Simulation summary

Within r²SCAN, H interstitial near the amorphous HfO2/amorphous InGa3Zn2O8 interface (3.8 Å from interface 2 in a-HfO2, bonded to 1 O for q = +1 and to 3 Hf for q = -1) (remark: one site in one model; one charge is only metastable; includes a wider rearrangement of the stack; the same calculation in HSE06 missed its lab check) is found to have a Fermi level above the amorphous InGa3Zn2O8 VBM at which charge states +1 and -1 have equal formation energy of 2.75 eV.
H interstitial near the amorphous Al2O3/amorphous InGa3Zn2O8 interface (z = 1.3 Å into a-InGa3Zn2O8 (z = 0 at interface 2), nearest bonded atoms 1 O at q = +1, 1 Ga and 1 In at q = -1) was studied in HISS (remark: one site in one model; one charge is only metastable; the same calculation in HSE06 missed its lab check), where its Fermi level above the amorphous InGa3Zn2O8 VBM at which charge states +1 and 0 have equal formation energy equals 6.26 eV.